MgCdTe2 (P-4m2)
functional: strained cells' levels (r2SCAN, without spin-orbit coupling)
electron deformation potential: 4.0 eV

Na2ZrS3 (C2/m)
functional: strained cells' levels (r2SCAN, without spin-orbit coupling)
electron deformation potential: 2.5 eV

Cs$_{3}$NaS$_{2}$ (P2$_{1}$/m, #11), temperature: 600, bands: hse06, carriers: electrons, doping: 19
functional: strained cells' levels (r2SCAN, without spin-orbit coupling)
electron deformation potential: 1.4 eV

Ga$_{8}$As$_{7}$P (F$\bar{4}$3m, #216)
functional: strained cells' levels (r2SCAN, without spin-orbit coupling)
electron deformation potential: 8.9 eV

RhSnS (P2$_{1}$/c, #14)
functional: strained cells' levels (r2SCAN, without spin-orbit coupling)
electron deformation potential: 1.7 eV

Mg2ZnTe3 (Cc)
functional: strained cells' levels (r2SCAN, without spin-orbit coupling)
electron deformation potential: 4.6 eV

MgCdSn2P4 (I-4)
functional: strained cells' levels (r2SCAN, without spin-orbit coupling)
electron deformation potential: 5.2 eV

Cu2CdGeSe2S2 (C2)
functional: strained cells' levels (r2SCAN, without spin-orbit coupling)
electron deformation potential: 5.8 eV